## gas-phase dissociative ionization e⁻ + CoCp(CO)(py) → Co(CO)(py) + Cp⁺ + 2 e⁻, py: pyridine
ωB97M-V//ωB97X-D3(BJ) results
remark: not checked against measurements; a ground state's spin is unsure
thermochemical threshold at 0 K: 11.22 eV

## a-InGaO (In:Ga = 1:5), Ga atom (neighbours O at 1.94, 1.94, 1.97, 2.00 and 2.26 Å; H at 1.65 Å; nearest metal Ga at 2.89 Å; 1.65 Å from the defect) at interstitial H (charge -1; as H on metal; nearest metals Ga at 1.6 Å, Ga at 1.7 Å, Ga at 2.7 Å, Ga at 3.1 Å and Ga at 3.1 Å)
LAK on r2SCAN geometries results
remark: such values missed their lab check; a learned potential made the glass; usually not the lowest form at this charge; the sign means little, as η is near 1
C_Q(⁷¹Ga): 10.0 MHz
quadrupole asymmetry parameter η: 0.87

## non-crystalline In–Ga–Zn oxide with [In]:[Ga]:[Zn] = 1:2:1, Ga atom (bonded to 6 O; 3.96 Å from the defect) at an O vacancy holding one H (charge +1; as H on metal; the missing O was bonded to 2 Ga and 1 Zn; nearest metals Ga at 1.7 Å, Zn at 2.2 Å, Ga at 2.9 Å, Ga at 3.0 Å and Zn at 3.3 Å)
r2SCAN results
remark: not checked against measurements; a learned potential made the glass; includes a lasting rearrangement of the glass; without the cell's charged background, about 0.2 eV higher per unit of positive charge; with the core hole its sign may differ
initial-state chemical shift of the Ga 1s binding energy from its mean in the defect-free film: -0.34 eV
defect-induced initial-state shift in the Ga 1s binding energy of the same atom: -0.14 eV

## clean anatase TiO2(101), N atom (in C8H24N4Ta; bonded to 2 C and Ta) of the adsorbed product of the step Ta(NMe2)5 → Ta(NMe2)4* + NMe2*, adsorption density 0.86 nm⁻²
HSE06 ΔSCF on r2SCAN+rVV10 geometries results
remark: its lab check passed, but had no case like this; the product may have lower forms
N 1s core-level binding energy (CLBE, from the surface's pre-adsorption vacuum level, aligned to one measured peak): 403.99 eV

## Co(0001) with 1.2 F/nm² on the terrace, etch step *CoF + *F → CoF2(g) (the Co is an adatom, and takes F from the terrace), 0.84 nm² surface cell
r2SCAN+rVV10 results
remark: not checked against measurements
barrier height measured from the initial state of the reaction path: 0.48 eV

## H-decorated V_O near the interface of amorphous Al2O3 on SnO(001), z = 2.7 Å into SnO, with z = 0 at interface 1
HSE06+D3(BJ) results
remark: one site in one model; its depth differs with its charge
M_tot (spin) for charge state -1: 0.00 μ_B
minimum bond length at the H atom (H–Sn bond), charge state -1: 1.857 Å
IAO partial charge on H (charge state -1): -0.22 e

## TiSi2O6 (amorphous), one CO molecule, min.-energy site, 1 cell, d(center–nearest atom) = 2.62 Å in pristine glass, min. contact d(C···Ti) = 2.60 Å
r2SCAN on r2SCAN+rVV10 geometries results
remark: not checked against measurements; a learned potential made the glass; bonds of the glass change; counted from a lower form of the glass
E_sol (vs. free gas, < 0 if bound): -0.06 eV

## 4H-SiC(0001), with one H on each top Si atom, etch step (*C)3Si• + Br2(g) → (*C)3SiBr + Br(g) (the dangling bond taking Br from Br2), 0.98 nm² cell
HSE06-D3(BJ)//r2SCAN+rVV10 with a ωB97M-V cluster correction results
remark: not checked against measurements; on the hexagonally stacked one of this polytype's two terraces
E_des of the gaseous product: 0.21 eV

## a Si dangling bond (backed by two Si and one Ge) near the interface of SiO2 on Si0.75Ge0.25(110) strained to Si, 0.8 Å into the Si0.75Ge0.25 from interface 2, total charge 0, reaction: Si• + HF → Si-F + H
r2SCAN results
remark: one path at one site in one model; the released atom ends up bonded, not free; only H's modes are counted; not checked against measurements
ZPE(TS) − ZPE(initial state), H isotope: -0.221 eV
ZPE correction to the forward barrier (D): -0.156 eV
ZPE correction to the reverse activation energy (H): -0.087 eV
zero-point energy correction to the reverse barrier for deuterium: -0.062 eV
ZPE(final state) − ZPE(initial state), H isotope: -0.134 eV
ZPE correction to ΔE_rxn with D in place of H: -0.095 eV

## SiH2Cl2 adsorbed on Si-terminated Mo3Si(110) precovered with 17.0 O per nm², surface cell area 1.35 nm²
optB88-vdW//rev-vdW-DF2 results
remark: the same calculation in rev-vdW-DF2 missed its lab check on clean surfaces; the surface itself rearranges; the layer rearranges into a lower form than its reference; it may split as it lands; the search may have missed a lower arrangement of the layer; may include a further rebuilding of the surface
adsorbate binding energy (negative = attractive): -0.53 eV

## amorphous Ga-Zn oxide (Ga:Zn = 5:1), O atom (bonded to 3 Ga and 1 Zn; 2.41 Å from the defect) at an O vacancy holding two H (charge 0; as two H on metals; the missing O was bonded to 3 Ga; nearest metals Ga at 1.9 Å, Ga at 2.1 Å, Ga at 2.6 Å, Ga at 3.0 Å and Ga at 3.4 Å)
HSE06 on r2SCAN geometries results
remark: such values missed their lab check; a learned potential made the glass
oxygen-17 quadrupolar coupling C_Q: 4.62 MHz

## all-amorphous Al2O3-on-InGaZnO4 stack, Zn atom (bonded to 4 O at 1.96 to 2.02 Å; 2.5 Å from the defect's centre; 3.9 Å into the amorphous InGaZnO4 from the interface) at an O vacancy with added H (charge +3; 1.6 Å into the amorphous InGaZnO4 from the interface) in a stack
r2SCAN ΔSCF on HSE06 geometries results
remark: atoms' shifts narrowly missed their lab check; one small model of the interface; includes a wider rearrangement of the stack; an unsure alignment; atoms move off their sites; the passivant doesn't stay bonded at the defect
ΔEB(Zn 2p) relative to the same atom in the defect-free system: 0.89 eV

## lanthanum and molybdenum co-doped ZrO2, monoclinic P21/c polymorph, 12.5% and 6.25% of cation sites respectively, fully relaxed, single Zr26La4Mo2O64 SQS
HSE06 results
remark: not checked against measurements; the monoclinic phase is strongly distorted
min(apc, bpc, cpc): 5.177 Å
length of the middle pseudocubic axis: 5.224 Å
maximum pseudocubic lattice parameter: 5.496 Å

## H interstitial in amorphous Ga-Sn-Zn-O (Ga:Sn:Zn = 1:2:4)
HISS results
remark: a learned potential made the glass; not checked against measurements; a larger cell would probably lower r2SCAN's barrier at some sites
σ of the lowest single-hop energy barrier over sites, metal-bound H → hydroxyl, charge -1: 0.56 eV

## HfO2/SiO2 (IL)/Si(001), Si dangling bond (backed by two Si and one O) (charge 0; spin moment 1 μB; 0.6 Å into the Si from the Si/SiO2 interface at the channel's upper face; nearest its centre are Si at 0.0 Å, O at 1.7 Å and Si at 2.3 Å) in a stack
PBEsol on HSE06 geometries results
remark: atoms' shifts narrowly missed their lab check; one small model of the interface
defect-induced Si 2p core-level binding-energy shift without final-state effects, for an individual atom 0.0 Å from the defect centre: 0.19 eV
defect-induced O 1s core-level binding-energy shift without final-state effects, for an individual atom 1.7 Å from the defect centre: 0.02 eV
mean defect-induced chemical shift of the silicon 2p binding energy (initial state, 2 atoms at 2.3 Å from the defect centre): 0.09 eV
defect-induced O 1s core-level binding-energy shift without final-state effects, for an individual atom 3.1 Å from the defect centre: 0.08 eV
defect-induced Si 2p core-level binding-energy shift without final-state effects, for an individual atom 3.1 Å from the defect centre: -0.03 eV
defect-induced O 1s core-level binding-energy shift without final-state effects, for an individual atom 3.4 Å from the defect centre: 0.04 eV

## hydrogenated a-Si containing 10 atomic percent hydrogen (represented by H12Si108), reaction Si-Si + H2S → Si-SH + H-Si of one molecule with one Si-Si bond, for a typical Si–Si bond of 2.36 Å, with 4 Si neighbors on the attacked atom and 4 on the leaving atom, whose other bonds make angles of 88°, 102° and 111° with this bond
rev-vdW-DF2 on r2SCAN+rVV10 geometries results
remark: barely checked against measurements; a learned potential made the glass; other bonds change too; some cells of the glass have a lower form; probably about 0.2 eV too low, to judge by coupled cluster on molecules
ETS (vs. free gas + empty glass): 2.42 eV

## bixbyite In2O3 (#206), C_{O}-H_{i}, net magnetization 1 μB (q = +2), 0 μB (q = +1)
r2SCAN results
remark: it has rearranged away from the named sites; one charge is never the lowest (negative U); the host also self-traps holes; such values missed their lab check
photoluminescence linewidth at 0 K for recombination of a valence-band hole with the defect in charge state +1: 0.42 eV

## protolytic elimination of HCl from SiH2ClNH2 + NH3 to form SiH2(NH2)2 in the gas phase
ωB97X-D3(BJ) results
entropy change from separated reactants to the transition state on the singlet potential energy surface at 298 K and 1 bar: -154.4 J/(mol K)
ΔE_ZPE (singlet TS minus separated reactants): 9.8 kJ mol⁻¹

## Ru2Al3 (I4/mmm), He trapped at a vacancy of Al, the lowest of the inequivalent Al sites, He next to 9 Al and 5 Ru, including the vacancy's formation, He taken from He gas, removed Al referred to the pure element
RPBE on rescaled r2SCAN geometries results
remark: not checked against measurements
energy of solution ΔE_sol (ZPE not included): 4.63 eV
solution energy including r2SCAN zero-point energy: 4.72 eV

## fluorine incorporated in place of oxygen in an amorphous oxide of In, Ga and Zn in the atomic ratio 2:1:2, host O site with Zn/Ga/In/In neighbours originally at 1.88/2.07/2.16/2.34 Å
HISS results
remark: a learned potential made the glass; not checked against measurements; one site in one model
Fermi level, counted upwards from the conduction band minimum, at which the ion takes two electrons and parts into a neutral O vacancy and a distant ion (charge +1): 0.62 eV

## amorphous InGaZnO4 quenched at 3 K/ps, Zn atom (bonded to 4 O; to 5 O without the defect; 3.83 Å from the defect) at an O vacancy holding two H (charge +2; as one H on metal and a hydroxyl; the missing O was bonded to 2 In and 2 Zn; nearest metals In at 2.1 Å, In at 2.1 Å, Zn at 2.2 Å, Zn at 2.5 Å and Ga at 3.4 Å)
HSE06 on r2SCAN geometries results
remark: such values missed their lab check; a learned potential made the glass
nuclear quadrupole coupling constant C_Q of ⁶⁷Zn: 33.0 MHz

## an N vacancy near the interface of Al2O3 on Al0.25Ga0.75N(0001), 3.5 Å into the Al0.25Ga0.75N from interface 2, the N face, (000-1), of Al0.25Ga0.75N against Al2O3, at a site bonded to 4 Ga
HSE06 results
remark: one site in one model
M_tot (spin) for charge state +1: 0.00 μ_B
shortest Ga-Ga distance across the vacancy in charge state +1: 3.09 Å

## vapor-phase conversion of RhCl(PF3) into RhHClF(PF3) via HF oxidative addition
r2SCAN-D4//ωB97X-D3(BJ) results
remark: the same calculation in ωB97M-V missed its lab check on activation energies
ΔH‡(298 K) relative to separated reactants on the singlet surface: -19.6 kJ mol⁻¹

## theta-Al2O3, Mg_{Al}-N_{O}, charge +1, at a 3-fold site of O, C1 symmetry, local vibrational mode: the only one, mainly a stretch of O-N
PBEsol at r2SCAN's lattice results
remark: its lab check passed, but had no case like this
harmonic vibrational frequency: 1045 cm^-1

## As dangling bond (backed by two Ga) with added OH near the interface of Al2O3 on As-terminated GaAs(001), top interface Al2O3/GaAs(001) with As termination, no. 1, 0.7 Å on the GaAs side
HSE06 results
remark: one site in one model; the site was built around H, so may be tight; a lower structure may be missing; the passivant doesn't stay bonded at the defect; the defect moves or rebonds away from this site; not checked against measurements
passivation ΔE referenced to molecular O2 and H2, midgap Fermi level of GaAs, negative if exothermic: -3.48 eV
reaction energy for defect + H2O → passivated defect + 1/2 H2 (negative if exothermic), Fermi level at midgap of GaAs: -0.87 eV

## a-GaZnO (Ga:Zn = 1:2), O atom (bonded to 1 Ga and 2 Zn; 1.84 Å from the defect) at interstitial H (charge +1; as a hydroxyl; nearest metals Zn at 2.4 Å, Zn at 2.4 Å, Zn at 2.4 Å, Ga at 2.6 Å and Zn at 2.8 Å)
LAK on r2SCAN geometries results
remark: such values missed their lab check; a learned potential made the glass; includes a lasting rearrangement of the glass; the sign means little, as η is near 1
oxygen-17 quadrupolar coupling C_Q: -2.09 MHz

## all-amorphous Al2O3-on-InGaZn4O7 stack, Zn atom (bonded to 3 O at 2.03 to 2.10 Å and 1 C at 2.05 Å; bonded to the added C; 1.1 Å into the amorphous InGaZn4O7 from the interface) at C on O's site with added H (charge -1; 1.6 Å into the amorphous InGaZn4O7 from the interface) in a stack
PBEsol ΔSCF on HSE06 geometries results
remark: atoms' shifts narrowly missed their lab check; one small model of the interface
Zn 2p core-level shift with respect to the mean binding energy in the interior of a-InGaZn4O7 without the defect: -0.43 eV
ΔE_init(Zn 2p) relative to the mean binding energy inside defect-free a-InGaZn4O7: -0.25 eV
core-hole screening part of the zinc 2p XPS peak shift from the mean position inside the defect-free amorphous InGaZn4O7 layer: -0.18 eV

## H2O2 on clean GaAs(110), molecularly adsorbed at 0.74 per nm²
r2SCAN+rVV10 results
remark: this method missed its lab check; at best metastable, as a reacted form is lower in r2SCAN+rVV10
electronic adsorption energy ΔE_ads, exothermic negative: -0.92 eV

## breakup of free TiF4(CO)⁻ (a cluster of weakly interacting fragments) into the TiF4⁻ anion and neutral CO
ωB97M-V//ωB97X-D3(BJ) results
remark: not checked against measurements
D(0 K): 0.12 eV

## non-crystalline In–Ga–Zn oxide with [In]:[Ga]:[Zn] = 5:1:6, In atom (bonded to 6 O; 3.86 Å from the defect) at an O vacancy holding one H (charge -1; as H on metal; the missing O was bonded to 4 Zn; nearest metals Zn at 1.8 Å, Zn at 1.9 Å, Zn at 2.1 Å, Zn at 2.1 Å and Ga at 3.5 Å)
LAK on r2SCAN geometries results
remark: such values missed their lab check, which had only other elements; a learned potential made the glass; it may ionize in a larger cell; metals trap two of the electrons, and in HSE06 such forms are almost never as stable as charge +1
¹¹⁵In C_Q: 161 MHz

## a-AlOF, ligand transfer F* + Al(C2H5)3 → C2H5* + AlF(C2H5)2, which hands C2H5 to a top Al atom (originally bonded to 4 F and 2 O), 1.39 nm² surface cell
RPBE//r2SCAN+rVV10 results
remark: not checked against measurements; one site of one small amorphous model; the starting site has a lower form
energy of the most stable bound configuration located relative to reactants at infinite separation: -0.67 eV
reaction energy from the most stable bound state found to the separated products: 0.77 eV

## non-crystalline In–Ga–Zn oxide with [In]:[Ga]:[Zn] = 2:1:3, 24 In atoms, quenched sample no. 6, free of defects
r2SCAN results
remark: not checked against measurements; a learned potential made the glass
mean In 1s core-level binding-energy shift in the initial-state approximation for the 7 sites bonded to 5 O, with respect to the mean of all In sites: 0.15 eV
mean In 1s core-level binding-energy shift in the initial-state approximation for the 16 sites bonded to 6 O, with respect to the mean of all In sites: -0.10 eV